Simulation summary

[RPBE//r2SCAN+rVV10] H-covered In0.5Ga0.5P(001), 2×2 reconstructed, reaction In(CH3)3(g) + H* → In(CH3)2* + CH4(g) (exchange with a surface group; the molecule's C atom bonds to the surface group's H atom, and the rest of the molecule stays on the surface) at a surface P atom, a single H on every dimer, surface cell of 1.28 nm² (remark: not checked against measurements; one random arrangement of the alloy): adsorption energy of the reactant before it reacts (negative values mean binding) = 0.06 eV, reaction energy ΔE, separated reactants → separated products = -0.84 eV, ΔE_rxn from the separated reactants to the adsorbed products, prior to desorption = -0.67 eV, energy needed to release the adsorbed product into the gas phase = -0.17 eV